## ZrSnSe4 (Pmn21), Ta replacing Zr (Ta_Zr), 1 of 4 replaced
HSE06+D3(BJ) results
theoretical energy of the lowest unoccupied state relative to the highest occupied state: 0.000 eV

## AgZn3InS5 (P1), Bi replacing S (Bi_S) (site 2 of 10), 1 of 20 replaced
vdW-DF2 results
theoretical energy of the lowest unoccupied state relative to the highest occupied state: 0.123 eV

## Ba2CaSnTe4 (P2/m), neutral Te monovacancy (V_Te) (next to 3 Ba, 2 Ca and 1 Sn), 32-site supercell
DD-r²SCANH results
theoretical energy of the lowest unoccupied state relative to the highest occupied state: 1.134 eV

## TeSeF (P-1), As replacing Se (As_Se), 1 of 12 replaced
HSE06+D3(BJ) results
theoretical energy of the lowest unoccupied state relative to the highest occupied state: 0.000 eV

## MgZnS2 (P-4m2), Cl substituting for S, under +1.5% of biaxial strain in the (001) plane, 1 in 16
HSE06 hybrid DFT results
theoretical energy of the lowest unoccupied state relative to the highest occupied state: 0.000 eV

## stannite-type Cu2HgSnTe4, Fe replacing Cu (Fe_Cu), 1 of 8 replaced
r2SCAN meta-GGA results
remark: doubtful: the moment doesn't fit the electron count, so bands are partly filled on this k-mesh
theoretical energy of the lowest unoccupied state relative to the highest occupied state: 0.000 eV

## Tl3TeO3F3 (R3), Zn replacing Tl (Zn_Tl) (next to 3 F and 3 O), 1 of 9 replaced
HSE06 hybrid DFT results
theoretical energy of the lowest unoccupied state relative to the highest occupied state: 1.280 eV
total magnetic moment per cell: 1 Bohr magnetons
max. atomic spin moment ms: 0.286 Bohr magnetons

## AlBN2 (Imm2), substitutional zinc impurity at the boron site (site 1 of 3), 12.5% Zn
HSE06+D3(BJ) results
theoretical energy of the lowest unoccupied state relative to the highest occupied state: 0.000 eV

## Pb7S4Se3 (P1), neutral Se antisite on the Pb site (Se_Pb) (site 3 of 7), 28-site supercell
DFT (PBEsol) results
theoretical energy of the lowest unoccupied state relative to the highest occupied state: 0.000 eV

## BaInVF6 (P3m1), neutral Cu interstitial (Cu_i), 27-site supercell
B3LYP results
theoretical energy of the lowest unoccupied state relative to the highest occupied state: 0.471 eV
total magnetic moment per cell: 7 Bohr magnetons
max. atomic spin moment ms: 1.910 Bohr magnetons

## La2SnI2 (R-3m)
vdW-DF-cx results
theoretical energy of the lowest unoccupied state relative to the highest occupied state: 0.185 eV

## WMo2SnS8 (P-6m2), neutral S-on-Mo antisite, 48-atom cell
HSE06+D3(BJ) results
remark: doubtful: the run may have ended in a false, metastable or unconverged electronic or spin state
theoretical energy of the lowest unoccupied state relative to the highest occupied state: 0.025 eV

## Al4PAsSb2 (Amm2), neutral As monovacancy (V_As), 48-site supercell
DFT-LDA results
theoretical energy of the lowest unoccupied state relative to the highest occupied state: 0.000 eV

## InGa5Sb6 (P-4m2), Cd replacing Ga (Cd_Ga) (site 3 of 3), 1 of 10 replaced
DFT-LDA results
theoretical energy of the lowest unoccupied state relative to the highest occupied state: 0.000 eV

## FeCuBi2O6 (R3), neutral O monovacancy (V_O) (3-fold site), 40-site supercell
DFT (PBEsol) results
remark: not the ground state
theoretical energy of the lowest unoccupied state relative to the highest occupied state: 0.000 eV

## MnBi2GeS6 (R3), neutral Mn antisite on the Bi site (Mn_Bi) (site 2 of 2), 30-site supercell
r2SCAN meta-GGA results
remark: not the ground state; doubtful: the moment doesn't fit the electron count, so bands are partly filled on this k-mesh
theoretical energy of the lowest unoccupied state relative to the highest occupied state: 0.000 eV

## CuBi3O6 (P2/m)
MS0 results
theoretical energy of the lowest unoccupied state relative to the highest occupied state: 0.826 eV

## In8P3As2Sb3 (Cm), neutral In monovacancy (V_In) (site 8 of 8), 48-site supercell
r²SCANh results
remark: doubtful: the moment doesn't fit the electron count, so bands are partly filled on this k-mesh
theoretical energy of the lowest unoccupied state relative to the highest occupied state: 0.000 eV
total magnetic moment per cell: 1.5 Bohr magnetons
max. atomic spin moment ms: 0.251 Bohr magnetons

## SrPdTe (P63/mmc), S substituting for Te, 1 in 18
optB88-vdW results
theoretical energy of the lowest unoccupied state relative to the highest occupied state: 0.000 eV

## TlGeVCl6 (P312)
HSE06 hybrid DFT results
theoretical energy of the lowest unoccupied state relative to the highest occupied state: 1.845 eV
max. atomic spin moment ms: 1.848 Bohr magnetons

## Sb13SeTe21 (R3)
DFT-LDA results
remark: doubtful: the moment doesn't fit the electron count, so bands are partly filled on this k-mesh
theoretical energy of the lowest unoccupied state relative to the highest occupied state: 0.000 eV

## Cd3O2S (Cc), Se replacing S (Se_S), 1 of 6 replaced
DFT-LDA results
theoretical energy of the lowest unoccupied state relative to the highest occupied state: 0.120 eV

## cubic calcium metasilicate perovskite, Rh replacing Ca (Rh_Ca), 1 of 8 replaced
HISS results
theoretical energy of the lowest unoccupied state relative to the highest occupied state: 4.074 eV
total magnetic moment per cell: 3 Bohr magnetons
max. atomic spin moment ms: 2.457 Bohr magnetons

## WMo3Se7Te (Pm), neutral Mo monovacancy (V_Mo) (next to 6 Se), 24-site supercell
rVV10 results
theoretical energy of the lowest unoccupied state relative to the highest occupied state: 0.000 eV